Computed values

TaTiPN in I-4m2
functional: PBE+rVV10L
remark: doubtful: it includes the strain energy of another functional's geometry
enthalpy of mixing ΔH_mix from the P4/mmm end members TaTiN2 and TaTiP2: 298.6 meV atom⁻¹